* TiVPd2Si4 (space group P4/mmm): DFT (r2SCAN) volume 13.6 Å³/atom
* YGaAl2N4 (space group Pmm2): DD-r2SCANH theoretical smallest direct gap 4.179 eV
* CaPdF6 (space group Fm-3m), +3% biaxial strain in the (111) plane: hybrid DFT (HSE06) theoretical smallest direct gap 4.293 eV
* Mg2Cd3S5 (space group R3m), -0.75% biaxial strain in the (0001) plane: AM05 energy relative to the unstrained cell 0.854 meV/atom, mean in-plane stress, positive in tension -0.744 GPa